Simulation summary

r²SCAN run on La3Fe4Ga4 [I-43m] (remark: metallic, and in good metals electrons carry most of the heat) finished: Pugh ratio (K/G) = 2.03, compressional wave velocity = 4.29 km/s, speed of sound (transverse waves) = 2.34 km/s, mean sound velocity vm = 2.61 km/s, Debye temperature θD = 283 K, κ_min = 0.66 W m-1 K-1
r²SCAN+rVV10 shifted to the HSE06 gap run on barium orthothiophosphate (Ba3P2S8) [P21/c] finished: index of refraction at 42° to the a-axis for a wavelength of 589 nm = 2.29, refractive index for 589 nm light polarised parallel to the b-axis = 2.31, refractive index n for 589 nm light polarised at 42° to the c axis = 2.32
HSE run on KLi2BO3 [Pnma] finished: computed band-gap energy = 6.0 eV
r²SCAN run on YPt2Zn5 [Immm] finished: spectral extent of optical hyperbolicity = 0.00 eV, average interband dielectric loss factor ε″ over the 800–2500 nm band = 51
r²SCAN run on TiPdAuZn [F-43m], Au-197 Mossbauer data finished: electric quadrupole splitting at the gold nucleus = 0.00 mm/s
r²SCAN shifted to the HSE06 gap run on Ag3RuCl2F6 [C2/m] finished: RI (long-wavelength limit) = 2.41, high-frequency dielectric constant = 5.82, RI at 589 nm = 1.67, zero-frequency electronic birefringence Δn(0) = 0.622, double refraction for 589 nm light = 0.729, direct optical absorption onset E_onset at 1 μm⁻¹ = 1.13 eV
r²SCAN+rVV10 run on PbEu2SnTe4 [P4/mmm] finished: net magnetic moment μ = 0.0 μB/atom
r²SCAN run on CaRhAl4Si2 [P4/mmm] finished: number of electrons in occupied 4d states per Rh atom = 8.6, mean energy of the filled rhodium 4d states measured from the Fermi level = -3.53 eV, number of electrons in occupied 3p states per Al atom = 2.1, mean energy of the filled aluminum 3p states measured from the Fermi level = -4.25 eV, number of electrons in occupied 3p states per Si atom = 3.3, mean energy of the filled silicon 3p states measured from the Fermi level = -3.83 eV